Simulation summary

According to r²SCAN+rVV10, Cs adatom on a free-standing 1H-WSe₂ monolayer with a nearest-neighbour Se divacancy in the top layer (at the highest point of the minimum-energy path through the sheet) has an energy cost of deforming the sheet of 7.20 eV.
According to r²SCAN+rVV10, Ta adatom on freestanding h-BN monolayer with a B vacancy, biaxially stretched by 2% (at the highest point of the minimum-energy path through the sheet) has an energy cost of deforming the sheet of 1.13 eV.
At the r²SCAN+rVV10 level, one Ir atom on substrate-free monolayer 1H-WS₂ with one vacant W site (at the highest point of the minimum-energy path through the sheet) shows an energy cost of deforming the sheet of 0.56 eV.